Simulation summary

johachidolite (AlCaB3O7), (010) surface, terminated by BO over 2 O and, on the other side, terminated by CaO over BO by r2SCAN → surface energy averaged over both terminations 1.32 J m⁻², energy of filled surface states above the top of the valence band 0.53 eV, average isotropic surface stress (positive = tensile) 0.2 N/m
tetragonal Fe2LaP2(001) slab [I4/mmm], terminated by La over P and, on the other side, terminated by P over 2 Fe by r2SCAN → surface energy averaged over both terminations 1.35 J m⁻², average isotropic surface stress (positive = tensile) -1.0 N/m
hexagonal CuSrP(10-11) slab [P63/mmc], terminated by Sr over Cu and, on the other side, terminated by Cu over P by r2SCAN → surface energy averaged over both terminations 1.09 J m⁻², average isotropic surface stress (positive = tensile) 0.2 N/m
cubic ordered CdTe0.25Se0.75(210) slab [P-43m], terminated by Se (out of TeSe) over Cd, half a layer of Se and Cd and, on the other side, terminated by half a layer of Se over Cd, Te (out of TeSe) and Cd by r2SCAN+rVV10 → surface energy averaged over both terminations 0.65 J m⁻², energy of filled surface states above the top of the valence band 0.64 eV, average isotropic surface stress (positive = tensile) 0.2 N/m
trigonal CuPdBa6(0001) slab [P-31c], terminated by Cu over 3 Ba and, on the other side, terminated by 3 Ba over Pd by r2SCAN → surface energy averaged over both terminations 0.40 J m⁻², average isotropic surface stress (positive = tensile) -0.1 N/m
hexagonal PdIrMg4Si2(10-10) slab [P-6m2], terminated by half a layer of Si over Mg2Ir and, on the other side, terminated by half a layer of Si over Mg2Pd by r2SCAN → surface energy averaged over both terminations 1.38 J m⁻², average isotropic surface stress (positive = tensile) 1.9 N/m
tetragonal Al2InCa5(110) slab [I4/mcm], terminated by half a layer of Ca over Ca2In2 and, on the other side, terminated by half a layer of Ca over Al by r2SCAN → surface energy averaged over both terminations 0.80 J m⁻², average isotropic surface stress (positive = tensile) 0.2 N/m
tetragonal Ga10NiLa2(101) slab [I4/mmm], terminated by Ga over Ni and, on the other side, terminated by La over Ga by r2SCAN → surface energy averaged over both terminations 0.96 J m⁻², average isotropic surface stress (positive = tensile) 1.5 N/m
tetragonal FeMnAs(110) slab [P4/nmm], terminated by Fe over MnAs and, on the other side, terminated by MnAs over Fe by r2SCAN → surface energy averaged over both terminations 1.17 J m⁻², average isotropic surface stress (positive = tensile) 1.2 N/m
monoclinic SnInPt2Ba(001) slab [P21/m], terminated by Ba over Pt and, on the other side, terminated by Sn over 2 Pt by r2SCAN → surface energy averaged over both terminations 0.90 J m⁻², average isotropic surface stress (positive = tensile) 1.5 N/m
CsCl-type RuTa(100) slab, terminated by Ru over Ta and, on the other side, terminated by Ta over Ru by r2SCAN → surface energy averaged over both terminations 2.79 J m⁻², average isotropic surface stress (positive = tensile) 2.9 N/m
chalcopyrite silver thioaluminate(101) slab, terminated by S over Al and, on the other side, terminated by Ag over S by r2SCAN → surface energy averaged over both terminations 0.54 J m⁻², energy of filled surface states above the top of the valence band 0.20 eV, average isotropic surface stress (positive = tensile) -0.1 N/m
monoclinic Fe7Ca2O11(11-1) slab [C2/m], terminated by FeO over Fe3O3 and, on the other side, terminated by CaFeO2 over O by r2SCAN → surface energy averaged over both terminations 1.22 J m⁻², average isotropic surface stress (positive = tensile) 0.8 N/m
K2NiF4-type CoLaSrO4(112) slab [I4mm], terminated by half a layer of Co over La and, on the other side, terminated by half a layer of Co over Sr by r2SCAN+U → surface energy averaged over both terminations 1.53 J m⁻², average isotropic surface stress (positive = tensile) 0.3 N/m
hexagonal Ru3YSi2(10-10) slab [P6/mmm], terminated by half a layer of Si over 2 Ru and, on the other side, terminated by half a layer of Si over YRu by r2SCAN → surface energy averaged over both terminations 2.23 J m⁻², average isotropic surface stress (positive = tensile) 2.9 N/m
FeNiP6 [C2/m], (110) surface, ending in half a plane of P over 2 P by r2SCAN → surface energy averaged over both terminations 1.54 J m⁻², average isotropic surface stress (positive = tensile) 0.1 N/m
AgSn2Sb3 [Cc], (001) surface, ending in 3 Sb over 2 Sn and, on the other side, ending in Ag over 2 Sn by r2SCAN+rVV10 → surface energy averaged over both terminations 0.54 J m⁻², average isotropic surface stress (positive = tensile) 0.4 N/m
orthorhombic GaAg2SbTe4(112) slab [Fmm2], terminated by Te over 2 Te and, on the other side, terminated by Sb over 2 Ag by r2SCAN+rVV10 → surface energy averaged over both terminations 0.28 J m⁻², average isotropic surface stress (positive = tensile) 0.5 N/m
tetragonal Ir4Mn(101) slab [I4/m], terminated by Mn over Ir and, on the other side, terminated by Ir over Ir, Ir and Ir by r2SCAN → surface energy averaged over both terminations 2.80 J m⁻², average isotropic surface stress (positive = tensile) 1.7 N/m
orthorhombic ruthenium diboride(010) slab, terminated by Ru over B and, on the other side, terminated by B over B by r2SCAN → surface energy averaged over both terminations 3.40 J m⁻², average isotropic surface stress (positive = tensile) 1.3 N/m
rhombohedral Ru6Sr7O21(01-12) slab [R3], terminated by SrO (out of SrO2) over SrO2 and Ru and, on the other side, terminated by O (out of SrO2) over Ru by r2SCAN → surface energy averaged over both terminations 1.23 J m⁻², average isotropic surface stress (positive = tensile) 0.2 N/m
tetragonal VTiBa2O6(110) slab [I4/mmm], terminated by Ba2O2 over TiVO4 and, on the other side, terminated by TiVO4 over Ba2O2 by r2SCAN+U → surface energy averaged over both terminations 1.00 J m⁻², energy of filled surface states above the top of the valence band 0.49 eV, average isotropic surface stress (positive = tensile) -0.1 N/m
rhombohedral Ti5In2N3(0001) slab [R-3m], terminated by Ti over N and, on the other side, terminated by In over Ti and N by r2SCAN → surface energy averaged over both terminations 1.92 J m⁻², average isotropic surface stress (positive = tensile) 1.2 N/m
β-tungsten silicide(10-11) slab, terminated by 2 Si over Si and, on the other side, terminated by Si over WSi by r2SCAN → surface energy averaged over both terminations 2.00 J m⁻², average isotropic surface stress (positive = tensile) 3.3 N/m